{"compound": "Cu2F6Sr", "space_group": "C2/m", "method": "SevenNet-0 (machine-learned potential)", "lowest Γ-point phonon frequency excluding acoustic modes (imaginary reported as negative) [1/cm]": 63.34}
{"compound": "GeO4Ti", "space_group": "C2", "system": "on the lattice of GeSiO4", "method": "LDA", "remark": "doubtful", "hole effective mass mh* harmonically averaged over directions [m0]": 4.024}
{"compound": "MgZn5S3Te3", "space_group": "P3m1", "system": "+0.75% uniaxial strain along [11-20]", "method": "HSE06@PBE", "calculated Eg [eV]": 1.28}
{"compound": "Cu3Ti2", "space_group": "I4/mmm", "method": "HSE06", "average DOS within approximately ±0.2 eV of the Fermi level [states/eV per atom]": 0.390, "degree of spin polarisation around EF [%]": -14.50}
{"compound": "C4Si2TaW", "space_group": "P3m1", "method": "PET-OMAD-S (machine-learned potential)", "mean atomic volume [Å³ per atom]": 11.8}
{"compound": "Cl6Mo", "space_group": "P-31m", "system": "at 2 GPa", "method": "GW (G₀W₀@r2SCAN)", "calculated Eg [eV]": 2.14}
{"compound": "TaNbPt3", "space_group": "P4mm", "method": "OFR2", "average DOS within approximately ±0.2 eV of the Fermi level [states/eV per atom]": 0.542}
{"compound": "HgPb4Te5", "space_group": "C2/m", "method": "MACE-MPA-0 (machine-learned potential)", "remark": "without LO-TO splitting", "maximum zone-center phonon frequency (no LO-TO splitting) [1/cm]": 103}
{"compound": "Bi2S3Te3Y2", "space_group": "Pm", "method": "sX-LDA", "calculated Eg [eV]": 0.90}
{"compound": "BaZnGa2Ge", "space_group": "F222", "system": "F222 order", "method": "r2SCAN", "enthalpy of formation [eV atom⁻¹]": -0.42}
{"compound": "Ag8Sn", "space_group": "I4/mmm", "method": "PBEsol", "mean atomic volume [Å³ per atom]": 17.3}
{"compound": "Co2Si2U", "space_group": "Fmmm", "system": "+1% biaxial strain in the (001) plane", "method": "PBEsol", "calculated Eg [eV]": 0.00}